- a-InGaZnO4 model prepared by cooling at 3 K/ps, Zn atom (bonded to 5 O at 1.92 to 2.29 Å), defect-free, quenched sample 2: LAK on r2SCAN geometries (remark: such values missed their lab check; a learned potential made the glass; the sign means little, as η is near 1) ⁶⁷Zn quadrupolar coupling constant C_Q -25.3 MHz
- amorphous SiO2 slab bearing 4.1 OH per square nanometer of surface, band of the Si-O stretch of OH bonded to Si (mixed with the motion of the slab's own bonds; the lower in wavenumber of 2 such; one mode per cell) at the reacting site before the step O-H* + SiMe3Cl → O-SiMe2Cl* + CH4, 1.5 nm² cell: r2SCAN+rVV10 (remark: one small patch, and a learned potential made the glass) average bond length for the stretching mode 1.633 Å, axial component of the bond's Cartesian interatomic force constant 25.9 eV/Å²